Computed values

Formula, Space group, Case, Theory, Remark, Surface energy σ [J/m²]
Ru₂CoAl₃, P4/nmm, "(100) surface, 6.2 Å film", HISS, doubtful: it includes the strain energy of another functional's geometry, 2.0
AuAgIn4, P4/mmm, "(101) surface, 3.8 Å film", r2SCAN+SOC, -, 0.6